Simulation summary

When a neutral Pt-on-Se antisite (next to 1 Pd and 2 Pt) in PtPdTe2Se2 in Pm (24-atom host supercell, chemical potentials taken from the elemental phases) is calculated with GGA-PBE, the E_f is 0.49 eV.

When a neutral N vacancy (site 1 of 3) in Sc4InN5 in R-3m (30-atom host supercell, chemical potentials taken from the elemental phases) is calculated with r2SCAN+rVV10 (remark: doubtful: it includes the strain energy of another functional's geometry), the E_f is 4.34 eV.

When a neutral H interstitial in Pd in Fm-3m (27-atom cell, from the pure elements) is calculated with r2SCAN+rVV10 (remark: doubtful: it includes the strain energy of another functional's geometry), the E_f is -0.08 eV.

We ran GGA-PBE on neutral interstitial N in ZrHf2N4 in Pm (28-atom host supercell, chemical potentials taken from the elemental phases) and found that its E_f is 1.80 eV.

We ran MACE-MPA-0 (machine-learned potential) on a neutral Pd-on-Si antisite (site 9 of 10) in TiCoPd3Si10 in Cm (45-atom host supercell, chemical potentials taken from the elemental phases) and found that its E_f is -1.45 eV.

We ran rev-vdW-DF2 on a neutral W vacancy (next to 6 S) in W2S3Se in P3m1 (24-atom host supercell, chemical potentials taken from the elemental phases) (remark: doubtful: it includes the strain energy of another functional's geometry) and found that its E_f is 6.12 eV.

We ran GGA-PBEsol on a neutral Mg vacancy in MgHgSeTe in R3m (28-atom host supercell, chemical potentials taken from the elemental phases) and found that its E_f is 3.41 eV.

We ran r2SCAN+SOC on a neutral Si-on-W antisite (next to 10 Si) in W2MoGe2Si4 in Cm (27-atom cell, from the pure elements) (remark: doubtful: it includes the strain energy of another functional's geometry) and found that its E_f is 5.38 eV.

We ran r2SCAN+D3(BJ)-ATM on a neutral S vacancy (site 2 of 4) in MoW3S8 in Imm2 (24-atom host supercell, chemical potentials taken from the elemental phases) (remark: doubtful: it includes the strain energy of another functional's geometry) and found that its E_f is 3.41 eV.

We ran GGA-PBEsol on a neutral Se vacancy (site 3 of 7) in W4Se7Te in Cm (24-atom host supercell, chemical potentials taken from the elemental phases) (remark: doubtful: it includes the strain energy of another functional's geometry) and found that its E_f is 3.18 eV.

When neutral interstitial Mg in Mg3S2Se in I-4m2 (30-atom host supercell, chemical potentials taken from the elemental phases) is calculated with MACE-MPA-0 (machine-learned potential), the E_f is 1.70 eV.

We ran PET-OMat-S (machine-learned potential) on neutral interstitial Te in NiAs-type MnTe (36-atom cell, Mn-rich growth conditions) (remark: doubtful: it relaxed to a cell whose proportions differ from the given one's by over 8%) and found that its E_f is 3.54 eV.

We ran PET-OMAD-S (machine-learned potential) on neutral C at an interstitial site in Hf3ZrN4 in Pmmm (32-atom host supercell, chemical potentials taken from the elemental phases) and found that its E_f is 4.48 eV.

When a neutral In vacancy in InGaP2 in P3m1 (36-atom cell, from the pure elements) is calculated with GGA-PBEsol (remark: doubtful), the E_f is 3.48 eV.

When a neutral Zn vacancy in Cu2ZnSnS4 in I-4 (32-atom host supercell, chemical potentials taken from the elemental phases) is calculated with DFT-LDA, the E_f is 2.26 eV.

When a neutral As-on-Mn antisite in LiMnAs in P4/nmm (24-atom host supercell, chemical potentials taken from the elemental phases) is calculated with GGA-PBEsol, the E_f is 1.66 eV.